compound  space group  system  functional  remark  result
CoRe2O8  P-3  Vac_O[0] (1-fold site), supercell size: 33 atoms  r2SCAN+rVV10  -  average displacement of first-nearest-neighbor atoms away from the defect site 0.296 Å; largest displacement of a host atom 0.296 Å
CuHg2InSe4  Cm  (010) surface, 10.5 Å film  HSE06  -  theoretical direct band gap 1.221 eV
SnSeTe(110) surface  C2/m  15.1 Å thick  TM  -  workfunction 4.68 eV
ordered Cd0.2Hg0.8Te(100) surface  Imm2  9.2 Å thick  HISS  doubtful: the cells may differ in a second way, such as a distortion that only some of them made, so their differences needn't come from the stated change  conduction band minimum below the vacuum level 3.99 eV